Calculated properties

crystal & space group & case & functional & average B–O distance over 3 neighbors for the second of the defect's two B atoms [angstrom] & mean separation of one of the defect's two boron atoms from 3 neighbouring oxygen atoms [angstrom] \\
\hline
cubic magnesium monoxide & No. 225 & B–B defect pair (B_Mg–B_Mg), charge +2, Ci symmetry & RPBE at r2SCAN's lattice & 1.414 & 1.414 \\